First-principles data

Within r²SCAN on r²SCAN+rVV10 geometries, a surface W atom (bonded to H and 10 W, and to Cl of the adsorbate; level with the adsorbate-free surface's top heavy atom) beside reacted HfCp2Cl2 (split into C10H9ClHf (on W), H (on W) and Cl (on W)) on bare (110)-oriented tungsten surface (coverage 0.88 per nm²) (remark: other products may be lower) is found to have a net Bader charge of the tungsten atom in the ground state of 0.24 e and a Bader charge on core-ionised W, counting the hole's positive charge of -0.33 e.